Formula; observed; Functional; Remark; Result
diamond(111)/LaRh3 interface; -; r²SCAN with HSE06 band edges; this method failed its lab check; "n-SBH 4.02 eV; p-SBH 1.28 eV"
Pm-3m LaPb3(100) on Pnma Sb2S3(100); -; r²SCAN+rVV10 with HSE06 band edges; this method failed a lab check: a barrier's change between two metals on one substrate; "n-SBH 0.42 eV; p-SBH 1.36 eV"
film of Rh(001) on ZrSiO4(101) (zircon type); -; r²SCAN+rVV10 with HSE06 band edges; -; n-SBH 3.18 eV
film of Ni(111) on InTaO4(010) (wolframite type); -; r²SCAN+rVV10 with HSE06 band edges; -; n-SBH 1.88 eV
InGaP2(001)/Ag3Sb interface; -; r²SCAN with HSE06 band edges; this method failed its lab check; "n-SBH 1.00 eV; p-SBH 0.73 eV"
monolayer GaTe on Ti3C2Cl2; -; r²SCAN+rVV10 with HSE06 band edges; this method failed a lab check: a barrier's change between two contacts, against spectra; "n-SBH 1.075 eV; p-SBH 1.048 eV"
InAlAs2(110)/LaIr5 interface; -; r²SCAN with HSE06 band edges; this method failed its lab check; "n-SBH 0.39 eV; p-SBH 0.97 eV"
Cd2SeTe(110)/CaGe interface; -; r²SCAN with HSE06 band edges; this method failed its lab check; "n-SBH -0.46 eV; p-SBH 1.56 eV"
interface between Ge0.8Al0.2O1.9 and 4H-SiC; -; r²SCAN with hybrid band edges; "a learned potential made the glass; this method failed a lab check: barrier for electrons"; conduction band offset ΔEc (positive if lower in 4H-SiC) 0.109 eV
6H-SiC(0001)/VZn3 interface; -; r²SCAN with HSE06 band edges; this method failed its lab check; "n-SBH 1.04 eV; p-SBH 1.87 eV"
I41/amd Sn(100) on Cmce BaSiN2(010); -; r²SCAN+rVV10 with HSE06 band edges; this method failed a lab check: a barrier's change between two metals on one substrate; "n-SBH 3.67 eV; p-SBH 0.47 eV"
single-layer WSSe (Se side down) contacted by Ir(111); -; r²SCAN+rVV10 with HSE06 band edges; this method failed a lab check: a barrier's change between two contacts, against spectra; "n-SBH 1.154 eV; p-SBH 0.776 eV"
hexagonal YCu5(10-10)/cubic BaZrO3(100) interface; -; r²SCAN+rVV10 with HSE06 band edges; this method failed a lab check: a barrier's change between two metals on one substrate; "n-SBH 0.34 eV; p-SBH 4.34 eV"
amorphous La0.7Mg0.3O1.35 on 4H-SiC; -; r²SCAN with hybrid band edges; "a learned potential made the glass; this method failed a lab check: barrier for electrons"; conduction band offset ΔEc (positive if lower in 4H-SiC) -0.201 eV
Ge(111)/Os interface; Os on Ge: Schottky barrier for electrons = 0.4 eV (300 K, n-type, highest reported value); r²SCAN with HSE06 band edges; -; "n-SBH 0.33 eV; p-SBH 0.32 eV"
NbPd3 on H-terminated diamond(110); -; r²SCAN with HSE06 band edges; this method failed its lab check; "n-SBH 4.83 eV; p-SBH 0.47 eV"